Compound & Functional & Remark & Shortest bond from adsorbate Ta to surface N [Å] & Shortest bond from adsorbate Ta to surface Ta [Å] & Shortest bond from adsorbate N to surface Ta [Å] & Shortest bond from adsorbate C to surface Ta [Å] & Shortest bond from adsorbate H to surface Ta [Å] & Longest Ta-N bond length within the adsorbate [Å] \\
\hline
Ta(N(CH3)2)5 adsorbed on N-terminated ε-TaN(10-11) & rev-vdW-DF2 & some starts fell apart, so it may be short-lived & 2.18 & 3.28 & 2.17 & 2.69 & 2.08 & 2.43 \\